According to r2SCAN meta-GGA, a silicon vacancy defect complexed with a nitrogen interstitial defect in lanthanum silicide LaSi₂ (I4₁/amd) (in a hole beside the vacant site) (remark: not checked against measurements) has a formation energy relative to the most stable N site in the extreme La-rich limit, where a native defect has zero formation energy of 0.00 eV, a formation energy relative to the most stable N site in the extreme Si-rich limit, where a native defect has zero formation energy of 0.75 eV and a ΔEf relative to the most stable N site (midpoint chemical potentials) of 0.04 eV.